{"compound": "Ga4Al2As3Bi3", "space_group": "P3m1", "method": "WC", "ΔE_f [eV per atom]": -0.08}
{"compound": "GaBN2", "space_group": "P-4m2", "method": "RPA@r²SCAN", "ΔE_f [eV per atom]": -0.61}
{"compound": "C10H8N2O2", "space_group": "P2_1/c", "method": "rVV10", "ΔE_f [eV per atom]": -0.22}
{"compound": "Mg-Lu-Ag compound MgLuAg2", "space_group": "P4/mmm", "method": "HSE06", "ΔE_f [eV per atom]": -0.26}